Simulation summary

* low-density non-crystalline InGaZnO<sub>4</sub> (mass density 4.75 g/cm³), Zn atom (bonded to 4 O; 2.98 Å from the defect) at an O vacancy holding two H (charge +2; as one H on metal and a hydroxyl; the missing O was bonded to 2 In and 1 Zn; nearest metals In at 2.0 Å, Zn at 2.5 Å, Zn at 2.8 Å, Zn at 3.7 Å and Ga at 4.0 Å): LAK on r2SCAN geometries (remark: such values missed their lab check; a learned potential made the glass; includes a lasting rearrangement of the glass) electric quadrupole interaction constant C_Q(⁶⁷Zn) 20.4 MHz